At the r2SCAN level, a two-dimensional crystal of tungsten disulfide (WS2) (-0.8% biaxial strain in its plane) shows a softest optical mode frequency at q = 0 (negative if unstable) of 297.0 cm⁻¹. According to SevenNet-0 (machine-learned potential), Co5Cu3 (Fmm2) has a softest optical mode frequency at q = 0 (negative if unstable) of 102.6 cm⁻¹. At the GFN1-xTB (tight binding) level, WMoS2Se2 (P3m1) (+4.5% biaxial strain in the (0001) plane) shows a softest optical mode frequency at q = 0 (negative if unstable) of 17.48 cm⁻¹. According to PET-OMat-S (machine-learned potential), AlCoMoTi (F-43m) has a softest optical mode frequency at q = 0 (negative if unstable) of 108.0 cm⁻¹.